tetragonal TaAgZn2 (P4/mmm, No. 123) | r2SCAN | bulk resistivity times mean free path along the axis where the product is largest 20.6 ×10⁻¹⁶ Ω m²
In2Ga2Al (P4/mbm) | r2SCAN | bulk resistivity times mean free path along the axis where the product is largest 9.09 ×10⁻¹⁶ Ω m²
TiMoP2 (P-3m1) | r2SCAN | bulk resistivity times mean free path along the axis where the product is largest 21.0 ×10⁻¹⁶ Ω m²
orthorhombic Au2In (Cmc21, No. 36) | r2SCAN | bulk resistivity times mean free path along the axis where the product is largest 16.8 ×10⁻¹⁶ Ω m²
hexagonal ScGaAl (P-6m2, No. 187) | r2SCAN | bulk resistivity times mean free path along the axis where the product is largest 19.9 ×10⁻¹⁶ Ω m²
orthorhombic LaOsRhB2 (F222, No. 22) | r2SCAN | bulk resistivity times mean free path along the axis where the product is largest 37.7 ×10⁻¹⁶ Ω m²
orthorhombic Co3Pt13 (Amm2, No. 38) | r2SCAN | bulk resistivity times mean free path along the axis where the product is largest 13.1 ×10⁻¹⁶ Ω m² | current spin polarization 45 %
orthorhombic FeSb (Pmma, No. 51) | r2SCAN+rVV10 | bulk resistivity times mean free path along the axis where the product is largest 25.7 ×10⁻¹⁶ Ω m² | current spin polarization 46 %
tetragonal Ca8Bi5S (I-4, No. 82) | r2SCAN+rVV10 | bulk resistivity times mean free path along the axis where the product is largest 54.3 ×10⁻¹⁶ Ω m²
triple perovskite LiBa3Os2O9 | r2SCAN | bulk resistivity times mean free path along the axis where the product is largest 189 ×10⁻¹⁶ Ω m² | current spin polarization 100 %
TaPd3Pt4 (I4/mmm) | r2SCAN | bulk resistivity times mean free path along the axis where the product is largest 26.5 ×10⁻¹⁶ Ω m²
tetragonal Mg3Ag2 (I4/mmm, No. 139) | r2SCAN | bulk resistivity times mean free path along the axis where the product is largest 11.0 ×10⁻¹⁶ Ω m²
monoclinic AgAu2Zn4 (P21/m, No. 11) | r2SCAN | bulk resistivity times mean free path along the axis where the product is largest 17.5 ×10⁻¹⁶ Ω m²
tetragonal Sc3As2Te (I4/mmm, No. 139) | r2SCAN | bulk resistivity times mean free path along the axis where the product is largest 23.7 ×10⁻¹⁶ Ω m²
orthorhombic Mg2Pt4Al3 (Cmce, No. 64) | r2SCAN | bulk resistivity times mean free path along the axis where the product is largest 21.4 ×10⁻¹⁶ Ω m²
orthorhombic La2Pt3Cu (Fmmm, No. 69) | r2SCAN | bulk resistivity times mean free path along the axis where the product is largest 25.4 ×10⁻¹⁶ Ω m²
trigonal Ti10GeBi6 (P-31m, No. 162) | r2SCAN | bulk resistivity times mean free path along the axis where the product is largest 38.0 ×10⁻¹⁶ Ω m² | current spin polarization -4 %
Y2MnCo3 (P63/mmc) | r2SCAN | bulk resistivity times mean free path along the axis where the product is largest 18.6 ×10⁻¹⁶ Ω m² | current spin polarization 43 %
Ba2SrMg9 (R-3m) | r2SCAN | bulk resistivity times mean free path along the axis where the product is largest 21.6 ×10⁻¹⁶ Ω m²
orthorhombic YSc2Cu (Pnma, No. 62) | r2SCAN | bulk resistivity times mean free path along the axis where the product is largest 92.5 ×10⁻¹⁶ Ω m²
tetragonal CaAuIn3 (I4mm, No. 107) | r2SCAN | bulk resistivity times mean free path along the axis where the product is largest 35.0 ×10⁻¹⁶ Ω m²
tetragonal Ca2Rh5SiB2 (P4/mbm, No. 127) | r2SCAN | bulk resistivity times mean free path along the axis where the product is largest 32.8 ×10⁻¹⁶ Ω m²
monoclinic Ca2Ag3Zn (Cm, No. 8) | r2SCAN | bulk resistivity times mean free path along the axis where the product is largest 18.2 ×10⁻¹⁶ Ω m²
Ba6RhPd2Ag (R3) | r2SCAN | bulk resistivity times mean free path along the axis where the product is largest 65.0 ×10⁻¹⁶ Ω m² | current spin polarization -9 %
tetragonal CoNi2InB (P4/mmm, No. 123) | r2SCAN | bulk resistivity times mean free path along the axis where the product is largest 26.9 ×10⁻¹⁶ Ω m²
tetragonal LaZr2Cu (P4mm, No. 99) | r2SCAN | bulk resistivity times mean free path along the axis where the product is largest 30.0 ×10⁻¹⁶ Ω m²
tetragonal Ta3Fe2 (P4/mmm, No. 123) | r2SCAN | bulk resistivity times mean free path along the axis where the product is largest 26.9 ×10⁻¹⁶ Ω m² | current spin polarization 22 %
orthorhombic Au3Sn4As (Cmmm, No. 65) | r2SCAN | bulk resistivity times mean free path along the axis where the product is largest 13.8 ×10⁻¹⁶ Ω m²
tetragonal Cu2MnInS4 (I-42m, No. 121) | r2SCAN | bulk resistivity times mean free path along the axis where the product is largest 32.3 ×10⁻¹⁶ Ω m² | current spin polarization 100 %
DyCo3B2 (P6/mmm) | r2SCAN | bulk resistivity times mean free path along the axis where the product is largest 41.7 ×10⁻¹⁶ Ω m²
tetragonal La2FeNi3As4 (P-4m2, No. 115) | r2SCAN | bulk resistivity times mean free path along the axis where the product is largest 59.1 ×10⁻¹⁶ Ω m²
tetragonal SrLaPt2 (P4/mmm, No. 123) | r2SCAN | bulk resistivity times mean free path along the axis where the product is largest 16.9 ×10⁻¹⁶ Ω m²